Calculated properties

* MgAl2Se4 (magnesium aluminum selenide) (R-3m, rhombohedral): r2SCAN+rVV10 E_f -1.1 eV per atom
* WMoC2 (tungsten molybdenum carbide) (P-6m2, hexagonal): r²SCAN E_f -0.2 eV per atom
* pyrite-type GeN2 (Pa-3, cubic): r2SCAN+rVV10 E_f 0.1 eV per atom
* Mg2PtSi (magnesium platinum silicide) (P63/mmc, hexagonal): r²SCAN E_f -0.7 eV per atom
* SnWO4 (Pnna): r²SCAN E_f -2.0 eV per atom [experiment: SnWO4 (phase not stated): formation enthalpy -1163 kJ/mol (298 K)]
* In27SbP26 (F-43m, cubic): r2SCAN+rVV10 E_f -0.3 eV per atom
* TlY3N2 (P63/mmc): HSE06 E_f -1.3 eV per atom
* orthorhombic CaGeO3 perovskite: r2SCAN+U E_f -2.6 eV per atom [experiment: CaGeO3 (triclinic, P-1): formation enthalpy -1285.3 kJ/mol (298 K)]